First-principles data

- Cd2SSe (Cccm): MS0 (remark: doubtful: it includes the strain energy of another functional's geometry) ΔE vs. I41/amd order 0.296 meV per atom
- orthorhombic La2BiTe (Pmmn): DFT-HSE06 (remark: doubtful: it includes the strain energy of another functional's geometry) ΔE vs. I41/amd order 4.568 meV per atom
- orthorhombic sodium bismuth disulfide (Cmmm): LAK (remark: doubtful: it includes the strain energy of another functional's geometry) ΔE vs. I41/amd order -16.54 meV per atom